First-principles data

1. HfTiMoCo in P4mm: DFT (LDA) atomic volume 15 Å³ per atom
2. Zr3RhCu2Al3 in P-62m: MACE-MPA-0 (machine-learned potential) atomic volume 17 Å³ per atom